Ti₂Al₃ (space group R3̄m) by PET-OMat-S (machine-learned potential) → volume per atom 17 A^3/atom
CuPt-ordered In₀.₅Ga₀.₅As (space group R3m), +2.4% biaxial strain in the (0001) plane by PBEsol → total energy per atom referenced to zero strain 10.90 meV atom⁻¹, ⟨σ∥⟩ (tension positive) 2.844 GPa
KLaTi₂O₆ (space group Amm2), at 4 GPa by PBE → calculated band gap 1.9 eV
half-Heusler yttrium platinum bismuthide by LDA → calculated band gap 0.0 eV
ordered SrZr₀.₅Ti₀.₅O₃ (space group Fm3̄m) by LDA → heat of formation -3.6 eV atom⁻¹
Ni3AuCu2Sn2 (space group Pm), +1.2% biaxial strain in the (001) plane by PBEsol → calculated band gap 0.0 eV
α-magnesium, at 2 GPa by RPBE+D3 → D(E) averaged from about 0.2 eV below to about 0.2 eV above EF 0.416 states/eV per atom
AlH₃ (aluminum hydride) (space group R3̄c), +2% uniaxial strain along [0001], other dimensions held by LDA → lowest q = 0 optical phonon frequency ν_opt (minus sign if imaginary) 266.9 1/cm
Ge₂Si (space group Pmn2₁), -4.5% uniaxial strain along [001] by MACE-MPA-0 (machine-learned potential) → volume per atom 22 A^3/atom
MgGeO₂ (space group Cm) by HSEsol → calculated band gap 2.1 eV
CdFe₂O₄ (cadmium ferrite) (space group I4₁/amd), +2% biaxial strain in the (001) plane by PBEsol → net magnetic moment μ 0.0 μB/atom
Ca₂ZrSnO₆ (space group I4/m) by SevenNet-l3i5 (machine-learned potential) → volume per atom 13 A^3/atom
cubic BaZrO3 (space group Pm-3m), +4.5% biaxial strain in the (001) plane, other dimensions held by rigid-ion Morse (force field) → total energy per atom referenced to zero strain 71.15 meV atom⁻¹, ⟨σ∥⟩ (tension positive) 14.94 GPa
Fe₂SbPSe₆, freestanding sheet by PBE → net magnetic moment μ 0.2 μB/atom
In3GaTeSe3 (space group Cm), -1% uniaxial strain along [001] by LDA → volume per atom 29 A^3/atom
ordered Si₀.₅Ge₀.₂₅Sn₀.₂₅ (space group R3m), -1.2% biaxial strain in the (0001) plane by PBEsol → D(E) averaged from about 0.2 eV below to about 0.2 eV above EF 0.098 states/eV per atom, total energy per atom referenced to zero strain 3.456 meV atom⁻¹, ⟨σ∥⟩ (tension positive) -1.849 GPa